First-principles data

- Ti3FeCoIr (I4/mmm): PET-OMat-S (machine-learned potential) E_f -0.58 eV/atom
- PuTa2Rh9 (P-3m1): GGA-PBEsol E_f -0.55 eV/atom
- CuClI (C2/m), sheet, 1 layer: rev-vdW-DF2 E_f -0.46 eV/atom
- CaGe₂S₈Sr₃ (C2): HSE E_f -1.50 eV/atom
- GaInLa₂ (Fm3̄m): PET-OMat-S (machine-learned potential) E_f -0.52 eV/atom
- GePdPt (P4/nmm): PET-OMAD-S (machine-learned potential) E_f -0.49 eV/atom
- Sn2Si4CGe5 (R3): PET-OMat-S (machine-learned potential) E_f 0.23 eV/atom
- Ge₄Nb₂TaZr₃ (P2/m): SevenNet-l3i5 (machine-learned potential) E_f -0.64 eV/atom
- Li₂Na₂O₂S₂Zr (C2/m): HSE E_f -1.91 eV/atom
- As₂O₃ (P2₁), atomically thin sheet, 1-layer: rVV10 E_f -1.20 eV/atom
- Ca₂LaO₆Ta (C2/m): r²SCAN E_f -3.34 eV/atom
- BrF₃Fr₆H₂ (Cm): HSE E_f -1.62 eV/atom
- Al₆Cu₃Ni₂Pt (I4mm): LDA (remark: doubtful: it includes the strain energy of another functional's geometry) E_f -0.49 eV/atom
- K₂Nb₃O₉Rb (P3m1): GGA-PBEsol E_f -2.58 eV/atom
- BaCu2Si (Pmmn): r2SCAN+SOC (remark: doubtful: it includes the strain energy of another functional's geometry) E_f -0.29 eV/atom
- GeTi₅ (Cmmm): r²SCAN E_f -0.28 eV/atom
- Cu₄Ir₃Pt (C2/m): r²SCAN E_f 0.15 eV/atom
- Al₂Cu₄Y (I4/mmm): LDA (remark: doubtful: it includes the strain energy of another functional's geometry) E_f -0.36 eV/atom
- Al₂Fe₃ (Fdd2): GGA-PBEsol E_f -0.18 eV/atom
- Sr4Ni4Sn2SiGe5 (Cm): LDA (remark: doubtful: it includes the strain energy of another functional's geometry) E_f -0.56 eV/atom
- Cr3Si-type Mo₃Si: RPA@r2SCAN E_f -0.28 eV/atom [lab value: formation enthalpy -116.3 kJ/mol, or -0.3013 eV/atom (cubic, 298 K)]
- Cd₃MgPt₆Si₂ (R3m): GGA-PBEsol E_f -0.57 eV/atom
- LiNaO₆TeTi (R3): r²SCAN E_f -2.21 eV/atom
- Co4PtNi (Pmm2): GGA-PBEsol E_f -0.01 eV/atom